DFT results

* 4H-SiC in P6_3mc, V_C, 4H phase, carbon k position, q = +2, 1×10²⁶ defects/m³, orientation-averaged, no scattering by free electrons or holes: PBEsol (partly with r2SCAN force constants) + T-matrix and Boltzmann transport (remark: the same calculation in r2SCAN missed its lab check on dopants that give free carriers; the defect's scattering is probably a little low; from a small supercell, whose images affect the defect strongly; a lower structure may have been missed; this charge state may not be the stable one) relative reduction in κph (300 K) 60 %, 300 K thermal resistivity rise due to defects 3.5 m K/kW
* AlN, Be substitutional on Al, charge state -1, free-carrier scattering neglected, defect concentration 1 × 10²⁰ cm⁻³, directionally averaged: r2SCAN + T-matrix and Boltzmann transport (remark: this method missed its lab check on dopants that give free carriers; the defect's scattering is probably a little low) relative reduction in κph (300 K) 24 %, 300 K thermal resistivity rise due to defects 0.91 m K/kW
* InP, Ge substitutional on P, defects of charge -1 at 1 × 10²⁰ cm⁻³, no scattering by free electrons or holes: PBEsol (partly with r2SCAN force constants) + T-matrix and Boltzmann transport (remark: the same calculation in r2SCAN missed its lab check on dopants that give free carriers; the defect's scattering is probably a little low) relative reduction in κph (300 K) 43 %, 300 K thermal resistivity rise due to defects 15 m K/kW
* cubic diamond (C), substitutional Er impurity, defects of charge -1 at 1 × 10²⁰ cm⁻³, no scattering by free electrons or holes: PBEsol (partly with r2SCAN force constants) + T-matrix and Boltzmann transport (remark: the same calculation in r2SCAN missed its lab check on dopants that give free carriers; from a small supercell, whose images affect the defect strongly) relative reduction in κph (300 K) 84 %, 300 K thermal resistivity rise due to defects 2.3 m K/kW